Computed values

At the WC level, the (001) facet of monoclinic Mg2Pd2Ga3 (C2/m) (film thickness 18.6 Å) (remark: doubtful: it includes the strain energy of another functional's geometry) shows a surface energy σ of 1.39 J/m².
According to hybrid DFT (HSE06), the (100) facet of monoclinic Co4PtNi8 (C2/m) (film thickness 7.8 Å) (remark: doubtful: it includes the strain energy of another functional's geometry) has a surface energy σ of 1.76 J/m².